Computed values

Calculations on willemite-II silicon nitride ((110)-plane biaxial strain: -4.5%) with HSE06@PBE yield a theoretical lowest direct bandgap of 5.274 eV. Experiment gives unstrained Si3N4 (c (cubic), Fd-3m) a band gap of 4.8 eV.
With HSE06 hybrid DFT, we obtain for zinc silicon nitride in R3m, no. 160 ((101̄0)-plane biaxial strain: -1.5%) a theoretical lowest direct bandgap of 1.947 eV.
With HSE06 hybrid DFT, we obtain for cuprous oxide in R3̄m, no. 166 a theoretical lowest direct bandgap of 2.656 eV. In the lab, Cu2O (Pn-3m) shows a band gap of 2.2 eV (0 K).
Calculations on Zn2GeTe3 in P3m1 with LDA (VWN) yield a theoretical lowest direct bandgap of 0.923 eV.
Calculations on InGaPAs in R3m, no. 160 ((0001) biaxial strain, ε_∥ = +1.5%, ε_⊥ = 0) with PBE0@PBE (remark: doubtful: a single step from semilocal orbitals may not be sound here) yield a theoretical lowest direct bandgap of 0.665 eV.
With HSE06@PBE, we obtain for scheelite hafnium germanate a theoretical lowest direct bandgap of 6.272 eV.
Calculations on GeSnO₃ in Amm2, no. 38 with GW (G0W0 from PBE) yield a theoretical lowest direct bandgap of 3.365 eV.
With LDA+U, we obtain for LiTaF3 in R-3 a theoretical lowest direct bandgap of 0.423 eV.
Calculations on RbLiSn2Cl6 in P4/mmm (at 3 GPa) with HSE06@PBE yield a theoretical lowest direct bandgap of 0.831 eV.
With HSE06@PBE, we obtain for SiGe₂N₄ in P2₁/m, no. 11 ((010)-plane biaxial strain: +1%) a theoretical lowest direct bandgap of 4.235 eV.
Calculations on anti-Ruddlesden–Popper Ba4As2O in I4/mmm (+2.4% biaxial strain in the (100) plane) with GLLB-SC yield a theoretical lowest direct bandgap of 1.900 eV.
Calculations on Al₄P₃As in Amm2, no. 38 (uniaxially strained by -1.2% along [010]) with HSE06 hybrid DFT yield a theoretical lowest direct bandgap of 2.186 eV.
With PBE+SOC, we obtain for In₄Ga₂Sb₃As₃ in Cm, no. 8 (remark: doubtful: the gap is so narrow that the bands may be crossed or inverted) a theoretical lowest direct bandgap of 0.020 eV.
Calculations on ScTaO4 in Pc (at 6 GPa) with PBE0 yield a theoretical lowest direct bandgap of 5.625 eV.
With DFT (PBE), we obtain for Sc₂PbHfO₆ (scandium lead hafnium oxide) in P4/mmm, no. 123 a theoretical lowest direct bandgap of 0.953 eV.
With GW (G0W0 from PBE), we obtain for SnSi5 in Imm2 (at 1.5 GPa) a theoretical lowest direct bandgap of 1.044 eV.
Calculations on ZrGeO4 in R-3m (+3.6% shear strain between [1-100] and [0001]) with HSE06@PBE yield a theoretical lowest direct bandgap of 6.248 eV.
Calculations on CuAuRe2O8 in I-4 with HSE06 hybrid DFT yield a theoretical lowest direct bandgap of 2.021 eV.
Calculations on Bi₂Te₂Se in R3m, no. 160 with rev-vdW-DF2 yield a theoretical lowest direct bandgap of 0.351 eV. In experiments on Bi2Te2Se (R-3m), the band gap is 0.3 eV.
With revTPSS, we obtain for Li₂BiNbO₆ (lithium bismuth niobium oxide) in R3, no. 146 ((0001)-plane biaxial strain: -1%) a theoretical lowest direct bandgap of 1.839 eV.
With LAK, we obtain for AgLiCl₂ (silver lithium chloride) in R3̄m, no. 166 a theoretical lowest direct bandgap of 4.029 eV.
With HSE06 hybrid DFT, we obtain for lithium aluminum disulfide in P3m1, no. 156 ((0001)-plane biaxial strain: +1.5%) a theoretical lowest direct bandgap of 2.542 eV.
With DFT (PBEsol), we obtain for B₂AlAs₃ in Imm2, no. 44 a theoretical lowest direct bandgap of 0.638 eV.
Calculations on Bi2Sb2Se3Te3 in Cm with r2SCAN meta-GGA yield a theoretical lowest direct bandgap of 0.345 eV.
With HSE06 hybrid DFT, we obtain for MgZnGe₂O₆ in C2/c, no. 15 a theoretical lowest direct bandgap of 4.498 eV.
With PBE0@PBE, we obtain for Li₂HOI in Pnma, no. 62 (shear strain of +1.8% between the [100] and [010] directions) a theoretical lowest direct bandgap of 6.124 eV.
With DFT (PBE), we obtain for GaAl₂Sb₃ (gallium aluminum antimonide) in P3m1, no. 156 a theoretical lowest direct bandgap of 0.432 eV.
With r2SCAN+rVV10, we obtain for AlPb2TaO6 in Amm2 (on the lattice of ScPb2TaO6) a theoretical lowest direct bandgap of 2.969 eV.
With PBE0+D3(BJ)-ATM, we obtain for Hg₄ZnS₅ (mercury zinc sulfide) in R3m, no. 160 ((101̄0) biaxial strain, ε_∥ = -2.4%, ε_⊥ = 0) a theoretical lowest direct bandgap of 1.333 eV.
With HSE06 hybrid DFT, we obtain for In4PAs2Sb in Pmm2 a theoretical lowest direct bandgap of 0.338 eV.
Calculations on Rb2Ge2Cl3I3 in Pmmm with HSE06@PBE yield a theoretical lowest direct bandgap of 0.822 eV.
With PBE+D3, we obtain for Cd₂Hg₂ZnS₅ (cadmium mercury zinc sulfide) in Imm2, no. 44 a theoretical lowest direct bandgap of 0.499 eV.